Simulation summary

According to r2SCAN+U, K3AgPu2O9 (P-3m1) has a shortest Pu–O distance of 1.93 Å, a shortest Ag–O distance of 2.31 Å and a shortest K–O distance of 2.95 Å.